Calculated properties

HfFeI₃Cl₃ in Pmn2₁ was studied in r2SCAN+rVV10, where its largest atomic moment equals 3.51 μB, its magnetisation equals 0.00 T and its lead of parallel spins over the best other order equals -9 meV per magnetic atom.
Within r²SCAN, Cs2NiO3 in C2/c is found to have a largest atomic moment of 1.86 μB, a magnetisation of 0.00 T and a lead of parallel spins over the best other order of -4 meV per magnetic atom.
Within GGA-PBE, perovskite MnHgO₃ is found to have a largest atomic moment of 2.36 μB, a magnetisation of 0.00 T and a lead of parallel spins over the best other order of -32 meV per magnetic atom.
NiKSe in P6₃/mmc was studied in GGA-PBEsol (remark: the magnetic order is undecided), where its largest atomic moment equals 0.26 μB, its magnetisation equals 0.00 T, its size of the spin polarisation at Fermi level equals 0.0 % and its lead of parallel spins over the best other order equals 0.0 meV per magnetic atom.
Within GGA-PBE, KCrO2 in P63mc is found to have a largest atomic moment of 2.39 μB, a magnetisation of 0.00 T and a lead of parallel spins over the best other order of -27 meV per magnetic atom.
Na₅CoO₅C in Pmm2 was studied in r²SCAN, where its largest atomic moment equals 1.68 μB, its magnetisation equals 0.00 T and its lead of parallel spins over the best other order equals -8 meV per magnetic atom.
FeCs₄Se₂I₂ in Immm was studied in r2SCAN+rVV10, where its largest atomic moment equals 3.10 μB, its magnetisation equals 0.00 T and its lead of parallel spins over the best other order equals -363 meV per magnetic atom.
LiMnRuBr6 in C2 was studied in r2SCAN+U+rVV10, where its largest atomic moment equals 4.53 μB, its magnetisation equals 0.00 T and its lead of parallel spins over the best other order equals -45 meV per magnetic atom.
Within r2SCAN+U, Ge₂V₃O₁₀ in P4₂/mnm is found to have a largest atomic moment of 0.84 μB, a magnetisation of 0.00 T and a lead of parallel spins over the best other order of -3 meV per magnetic atom.
Within r²SCAN, CrTiO3 in R3c is found to have a largest atomic moment of 2.20 μB, a magnetisation of 0.47 T, a size of the spin polarisation at Fermi level of 100 % and a lead of parallel spins over the best other order of 61 meV per magnetic atom.
MnAsO4 in I41md was studied in r²SCAN, where its largest atomic moment equals 3.32 μB, its magnetisation equals 0.78 T, its size of the spin polarisation at Fermi level equals 81 % and its lead of parallel spins over the best other order equals 44 meV per magnetic atom.
NbMoO4 in Cmmm was studied in r2SCAN+U, where its largest atomic moment equals 1.70 μB, its magnetisation equals 0.00 T and its lead of parallel spins over the best other order equals -69 meV per magnetic atom.
FeI3 in C2/m was studied in r2SCAN+rVV10, where its largest atomic moment equals 3.61 μB, its magnetisation equals 0.00 T and its lead of parallel spins over the best other order equals -105.1 meV per magnetic atom.
Sn₈Mn₉Sr₂ in Cm was studied in r²SCAN (remark: the magnetic order is undecided), where its largest atomic moment equals 3.89 μB, its magnetisation equals 0.10 T, its size of the spin polarisation at Fermi level equals 20 % and its lead of parallel spins over the best other order equals -38 meV per magnetic atom.
MnCl₂ in P3̄m1 was studied in GGA-PBE, where its largest atomic moment equals 4.32 μB, its magnetisation equals 0.43 T and its lead of parallel spins over the best other order equals -61 meV per magnetic atom.
CmBO₃ in P2₁/m was studied in HSE, where its largest atomic moment equals 6.44 μB, its magnetisation equals 0.00 T and its lead of parallel spins over the best other order equals -3 meV per magnetic atom.
Mn2TlAsTe in I4mm was studied in r²SCAN, where its largest atomic moment equals 4.01 μB, its magnetisation equals 0.00 T and its lead of parallel spins over the best other order equals -392.7 meV per magnetic atom.
EuB₂S₄ in I422 was studied in r2SCAN+rVV10, where its largest atomic moment equals 6.86 μB, its magnetisation equals 0.63 T and its lead of parallel spins over the best other order equals 2 meV per magnetic atom.
Within r²SCAN, Fe6CuInH2 in Fm-3m is found to have a largest atomic moment of 2.44 μB, a magnetisation of 1.67 T, a size of the spin polarisation at Fermi level of 29 % and a lead of parallel spins over the best other order of 154 meV per magnetic atom.
NiGd₂Sb₄ in P4̄m2 was studied in r2SCAN+rVV10, where its largest atomic moment equals 7.09 μB, its magnetisation equals 0.00 T, its size of the spin polarisation at Fermi level equals 0.0 % and its lead of parallel spins over the best other order equals -9 meV per magnetic atom.
V₂LiO₄ in P4₁ was studied in r2SCAN+U, where its largest atomic moment equals 1.38 μB, its magnetisation equals 0.50 T and its lead of parallel spins over the best other order equals 8.5 meV per magnetic atom.
Within r²SCAN, Ga₃Co₂Gd in P6/mmm is found to have a largest atomic moment of 7.13 μB, a magnetisation of 0.11 T, a size of the spin polarisation at Fermi level of 27 % and a lead of parallel spins over the best other order of -8 meV per magnetic atom.
GaCr₃ in R3̄m was studied in r2SCAN+rVV10, where its largest atomic moment equals 2.47 μB, its magnetisation equals 0.00 T and its lead of parallel spins over the best other order equals -242 meV per magnetic atom.
NbVO2F4 in P1 was studied in r2SCAN+rVV10, where its largest atomic moment equals 1.42 μB, its magnetisation equals 0.00 T and its lead of parallel spins over the best other order equals -7 meV per magnetic atom.